Within LDA+U, YVS4 (P-1, no. 2) (pressure: 3 GPa) is found to have a volume per atom of 20.6 Å³/atom.

KAlSeTe (I2_12_12_1, no. 24) was studied in MACE-MPA-0 (machine-learned potential), where its volume per atom equals 33.2 Å³/atom.

Within hybrid DFT (HSE06), Y2Pt6B (Fm-3m, no. 225) is found to have a volume per atom of 16.2 Å³/atom.

Within PET-OMAD-S (machine-learned potential), K4Li4SeS3 (I4mm) is found to have a volume per atom of 21.7 Å³/atom.

PbSi3CGe3 (Amm2, no. 38) (biaxially strained by +2.25% in the (010) plane) was studied in hybrid DFT (HSE06), where its volume per atom equals 19.6 Å³/atom.

Ba2CoGa (R3m, no. 160) was studied in PET-OMat-S (machine-learned potential), where its volume per atom equals 36.3 Å³/atom.

Within HISS+SOC, Cd3In2GaP3Se3 (Cm, no. 8) (pressure: 3 GPa) is found to have a volume per atom of 24.6 Å³/atom.

Within DFT-PBEsol, RbAgH2Br4 (I222, no. 23) is found to have a volume per atom of 27.1 Å³/atom.